r²SCAN gives Ni2Cu3Al3 [P-62m, No. 189] a Ni–Al nearest-neighbor distance of 2.40 Å and a NN Cu–Cu separation of 2.57 Å. r²SCAN gives Y4Fe4Co12B3C [P-6m2] a Co–C nearest-neighbor distance of 2.00 Å, a Co–B nearest-neighbor distance of 2.02 Å, a Fe–Co nearest-neighbor distance of 2.43 Å, an Y–Co nearest-neighbor distance of 2.88 Å and an Y–Fe nearest-neighbor distance of 2.92 Å. r²SCAN gives K3Ag2HP4O14 [P-1, No. 2] a H–O nearest-neighbor distance of 1.20 Å, a P–O nearest-neighbor distance of 1.50 Å, an Ag–O nearest-neighbor distance of 2.13 Å and a K–O nearest-neighbor distance of 2.73 Å. r²SCAN+U predicts that C-type chromium metaphosphate has a P–O nearest-neighbor distance of 1.48 Å and a Cr–O nearest-neighbor distance of 1.94 Å. r²SCAN gives Y2NiIr3Ga4 [P-4m2, No. 115] an Ir–Ga nearest-neighbor distance of 2.43 Å, a Ni–Ga nearest-neighbor distance of 2.43 Å and an Y–Ir nearest-neighbor distance of 3.13 Å. r²SCAN+rVV10 gives NaAt·2H2O [P-1, No. 2] an O–H nearest-neighbor distance of 0.97 Å, a Na–O nearest-neighbor distance of 2.34 Å and a H–At nearest-neighbor distance of 2.66 Å. r²SCAN+rVV10 predicts that Cs2Zn3Te4 [Ibam] has a Zn–Te nearest-neighbor distance of 2.64 Å and a Cs–Te nearest-neighbor distance of 3.87 Å. r²SCAN+U+rVV10 predicts that Ca3MnBr2Cl6 [C2/m, No. 12] has a Mn–Cl nearest-neighbor distance of 2.52 Å, a Ca–Cl nearest-neighbor distance of 2.72 Å and a Ca–Br nearest-neighbor distance of 2.84 Å. r²SCAN predicts that ScPdPtAg [Pmmm, No. 47] has a Pd–Ag nearest-neighbor distance of 2.79 Å and a Sc–Pt nearest-neighbor distance of 2.79 Å. r²SCAN+rVV10 gives KNaIn2Br6 [R3, No. 146] an In–Br nearest-neighbor distance of 2.68 Å, a Na–Br nearest-neighbor distance of 3.01 Å and a K–Br nearest-neighbor distance of 3.18 Å. r²SCAN predicts that BaSrCd2O2S2 [P3m1, No. 156] has a Cd–O nearest-neighbor distance of 2.12 Å, a Sr–O nearest-neighbor distance of 2.47 Å, a Ba–O nearest-neighbor distance of 2.53 Å and a Cd–S nearest-neighbor distance of 2.58 Å. r²SCAN gives HfTaCo2 [Cmcm] a Hf–Co nearest-neighbor distance of 2.66 Å and a Ta–Co nearest-neighbor distance of 2.66 Å. r²SCAN predicts that Ra2LaTaO6 [C2/m, No. 12] has a Ta–O nearest-neighbor distance of 2.00 Å, a La–O nearest-neighbor distance of 2.39 Å and a Ra–O nearest-neighbor distance of 2.87 Å. r²SCAN predicts that LuNbB4 [P6/mmm, No. 191] has a NN B–B separation of 1.81 Å, a Nb–B nearest-neighbor distance of 2.46 Å and a Lu–B nearest-neighbor distance of 2.59 Å. r²SCAN+U gives Ra2MoF8 [C2/m, No. 12] a Mo–F nearest-neighbor distance of 1.92 Å and a Ra–F nearest-neighbor distance of 2.65 Å. r²SCAN predicts that CoSi4 [I4/mmm, No. 139] has a Co–Si nearest-neighbor distance of 2.29 Å. r²SCAN gives CuBeP [P4/nmm, No. 129] a Be–P nearest-neighbor distance of 2.22 Å and a Cu–P nearest-neighbor distance of 2.39 Å. r²SCAN+rVV10 gives PdSeBr3 [C2/c, No. 15] a Pd–Se nearest-neighbor distance of 2.33 Å, a Se–Br nearest-neighbor distance of 2.39 Å and a Pd–Br nearest-neighbor distance of 2.44 Å. r²SCAN+rVV10 predicts that PbBiBr5 [P2_1/m, No. 11] has a Bi–Br nearest-neighbor distance of 2.88 Å and a Pb–Br nearest-neighbor distance of 3.00 Å. r²SCAN predicts that La2MgPd4Al3 [P-4m2, No. 115] has a Pd–Al nearest-neighbor distance of 2.52 Å, a Mg–Pd nearest-neighbor distance of 2.63 Å and a La–Pd nearest-neighbor distance of 3.34 Å. r²SCAN predicts that Sr2Pd12Sb7 [P-3, No. 147] has a Pd–Sb nearest-neighbor distance of 2.64 Å and a Sr–Sb nearest-neighbor distance of 3.38 Å. r²SCAN gives La2Ir3CuGa4 [P-4m2, No. 115] a Cu–Ga nearest-neighbor distance of 2.49 Å, an Ir–Ga nearest-neighbor distance of 2.49 Å and a La–Ir nearest-neighbor distance of 3.26 Å. r²SCAN predicts that AcZrAsO2 [Cmcm, No. 63] has a Zr–O nearest-neighbor distance of 2.04 Å, an Ac–O nearest-neighbor distance of 2.60 Å and a Zr–As nearest-neighbor distance of 2.77 Å. r²SCAN predicts that Sr2GaTiS5 [Cmc2_1, No. 36] has a Ga–S nearest-neighbor distance of 2.22 Å, a Ti–S nearest-neighbor distance of 2.35 Å and a Sr–S nearest-neighbor distance of 2.99 Å. r²SCAN gives Rh2SnP [P2_1/c, No. 14] a Rh–P nearest-neighbor distance of 2.32 Å and a Rh–Sn nearest-neighbor distance of 2.63 Å. r²SCAN gives Nb5VW2 [I4/mmm, No. 139] a Nb–W nearest-neighbor distance of 2.78 Å, a NN Nb–Nb separation of 2.82 Å and a Nb–V nearest-neighbor distance of 2.82 Å. r²SCAN predicts that BaSrIr2N2 [P-4m2, No. 115] has an Ir–N nearest-neighbor distance of 1.88 Å, a Sr–N nearest-neighbor distance of 2.71 Å and a Ba–N nearest-neighbor distance of 2.90 Å. r²SCAN gives LiCmCl4 [I4_1/a, No. 88] a Li–Cl nearest-neighbor distance of 2.38 Å and a minimum Cm–Cl interatomic distance of 2.80 Å. r²SCAN gives ScAgZn6 [P-6m2, No. 187] a NN Zn–Zn separation of 2.68 Å, a Sc–Zn nearest-neighbor distance of 2.77 Å and an Ag–Zn nearest-neighbor distance of 2.80 Å. r²SCAN+rVV10 gives Cs2Cu2SeS [Amm2, No. 38] a Cu–S nearest-neighbor distance of 2.14 Å, a Cu–Se nearest-neighbor distance of 2.27 Å, a Cs–S nearest-neighbor distance of 3.49 Å and a Cs–Se nearest-neighbor distance of 3.58 Å. r²SCAN predicts that CuRuF5 [Imm2, No. 44] has a Cu–F nearest-neighbor distance of 1.89 Å and a Ru–F nearest-neighbor distance of 1.94 Å. r²SCAN+rVV10 gives K3PmY2S6 [C2/m, No. 12] an Y–S nearest-neighbor distance of 2.76 Å, a Pm–S nearest-neighbor distance of 2.82 Å and a K–S nearest-neighbor distance of 3.14 Å.